Simulation summary

WC gives Ba5SeS3Te [Cm] (remark: doubtful) a harmonic average of the effective mass of holes over crystal directions of 0.531 m_0. r²SCAN predicts that PdPtAl4 [P4/mmm] (remark: doubtful) has a near-Fermi-level density of states (DOS, window half-width ≈ 0.4 eV) of 0.319 states/eV per atom.